At the HSE06 on r2SCAN geometries level, a Zn atom (neighbours O at 1.97, 1.99 and 1.99 Å; nearest metal Ga at 2.89 Å; 1.75 Å from the defect) at an O vacancy with one H 2.5 Å away (charge 0; as H on metal; the missing O was bonded to 1 Ga and 2 Zn; the metals nearest to the vacant site are Ga at 1.7 Å, Zn at 1.8 Å, Zn at 2.2 Å, Ga at 3.5 Å and Zn at 3.6 Å) in amorphous InGaZnO₄ with a low mass density of 5.24 g cm⁻³ (remark: a learned potential made the glass; this form is never the stable one in HSE06) shows a local s spin magnetization inside the PAW sphere of 0.064 electrons, a l = 1 projected spin population in the atom's PAW augmentation sphere of 0.053 electrons and a nd↑ − nd↓ in the atom's PAW sphere of 0.003 electrons.